Computed values

Formula  Space group  Case  Method  Remark  Result
TaRe3S4Te4  R3m  antimony replacing tellurium (Sb_Te) (next to 3 Re), 1 in 16  DFT (LDA)  -  density of states within about 0.4 eV of the Fermi level 0.426 states/eV per atom
TiCuAl  P-6m2  neutral Al-on-Cu antisite, 36-atom cell  DFT-PBEsol  -  density of states within about 0.4 eV of the Fermi level 0.721 states/eV per atom
SrCa4Ag2  P2_1/m  (001) face, 8.2 Å film  DFT-r2SCAN  -  mean distance to the nearest neighbour 3.093 Å; distance between the film's outermost nuclei 7.426 Å; shortest distance between two atoms 2.984 Å
InAl2P2Sb  Imm2  -  DFT-HSE06  -  lattice constant a 4.101 Å; lattice constant b 4.142 Å; lattice constant c 17.49 Å; density 3.940 g/cm³; mean distance to the nearest neighbour 2.473 Å; shortest distance between two atoms 2.407 Å
Sr2PtSn6  P-3m1  (0001) face, 18.0 Å film  DFT-r2SCAN  doubtful: the cells may differ in a second way, such as a distortion that only some of them made, so their differences needn't come from the stated change  density of states within about 0.2 eV of the Fermi level 0.572 states/eV per atom
Zr3PbO8  I-42m  neutral lead interstitial (Pb_i), 24-atom cell, from the pure elements  DFT-r2SCAN  -  defect formation energy 5.84 eV
MoReS4  Pmmn  -  DFT (LDA)  -  density of states within about 0.4 eV of the Fermi level 0.447 states/eV per atom
Mg3Cd2ZnS6  P3m1  gallium replacing zinc (Ga_Zn), 1 in 4  DD-RSH-CAM  -  theoretical gap between filled and empty levels 0.000 eV
monoclinic barium bismuth oxide  C2/m  tungsten replacing bismuth (W_Bi) (site 2 of 2), 1 in 6  DFT-HSE06  doubtful: a missing or small moment may come from starting with too little spin, or none  theoretical gap between filled and empty levels 0.000 eV
CdTe  Pbca  (010) surface, 4.6 Å film  DFT-r2SCAN  -  surface energy 0.17 J/m2
Sc3Te4  Cmmm  lanthanum replacing scandium (La_Sc) (site 1 of 2), 1 in 12  MS-PBEl  doubtful: it includes the strain energy of another functional's geometry  substitution energy -0.26 eV
FePt8  I4/mmm  -  DFT-r2SCAN  -  density of states within about 0.2 eV of the Fermi level 0.836 states/eV per atom; spin polarisation near the Fermi level -0.16 %; largest spin moment on one atom 3.589 μB
Sn3Ge8Si  P3m1  arsenic replacing silicon (As_Si), 1 in 4  DFT (LDA)  -  theoretical gap between filled and empty levels 0.000 eV
Ba6PN2  C2/m  (010) face, 8.2 Å film  DFT-r2SCAN  -  surface energy 0.27 J/m2
Cu11Al  P-62m  (10-10) face, 7.6 Å film  DFT-r2SCAN  -  mean distance to the nearest neighbour 2.456 Å; distance between the film's outermost nuclei 6.202 Å; shortest distance between two atoms 2.439 Å
MnAl12  Im-3  Si substituting for Mn, 1 in 4  r²SCAN-L  -  density of states within about 0.4 eV of the Fermi level 0.399 states/eV per atom
Ba2LuScAu2Te6  C2/m  -  DFT-r2SCAN  -  mean electron mass 0.91 m_e
LaAsS  Pnma  neutral arsenic-on-sulfur antisite defect (As_S), 48-atom cell  DFT-HSE06  -  net spin moment of the cell 1 μB; largest spin moment on one atom 0.285 μB
Ba3Ga2Ge2  Immm  (010) face, 12.4 Å film  DFT-r2SCAN  -  density of states within about 0.2 eV of the Fermi level 0.528 states/eV per atom
Pd3In  Pm-3m  rhodium replacing palladium (Rh_Pd), 1 in 24  DFT-PBEsol  -  density of states within about 0.4 eV of the Fermi level 0.794 states/eV per atom
alpha-CuI2O6  -  manganese replacing copper (Mn_Cu), 1 in 4  DFT-r2SCAN  -  lattice constant a 5.588 Å; lattice constant b 5.135 Å; lattice constant c 9.362 Å; mean distance from the doped site to its 4 nearest neighbours 2.104 Å; change in volume per atom 1.188 %
Mg2CdZn3S6  P31m  -  MACE-MPA-0 (machine-learned potential)  -  volume 22.2 Å³/atom
YRu4P2  P4_2/mnm  (001) face, 7.5 Å film  r²SCAN-L  -  work function 4.17 eV
HfTa3C4  I4/mmm  Nb substituting for Ta (site 1 of 2), 1 in 12  DFT-HSE06  -  density of states within about 0.4 eV of the Fermi level 0.243 states/eV per atom
Hf3Zr3RuS  P1  -  DFT-r2SCAN  -  density of states within about 0.4 eV of the Fermi level 0.622 states/eV per atom; energy of mixing from Zr6RuS and Hf6RuS in the P-1 structure 12.05 meV/atom
Ti2Fe3Pt4  C2/m  (001) face, 7.7 Å film  BEEF-vdW  -  density of states within about 0.2 eV of the Fermi level 0.942 states/eV per atom; spin polarisation near the Fermi level -34.83 %; largest spin moment on one atom 2.949 μB
BaAg2Al2  I4/mmm  (100) surface, 4.4 Å film  DFT-r2SCAN  -  work function 2.84 eV
LaPtAuSi2  P4/nmm  (100) surface, 10.8 Å film  DFT-r2SCAN  -  surface energy 1.35 J/m2
Ca2Ni3O8  C2/m  (110) face, 15.0 Å film  HSEsol  doubtful: it includes the strain energy of another functional's geometry  surface energy 1.27 J/m2
Hf4Ni7PdSn4  P-43m  -  PET-OMat-S (machine-learned potential)  -  volume 15.7 Å³/atom
Ta3B4  Immm  sulfur replacing boron (S_B) (3-fold site), 1 in 20  DFT-HSE06  doubtful: it includes the strain energy of another functional's geometry  substitution energy 5.76 eV
YScIn2N4  P4mm  -  DD-RSH-CAM  -  theoretical widest gap near the Fermi level 1.798 eV; theoretical gap between filled and empty levels 1.798 eV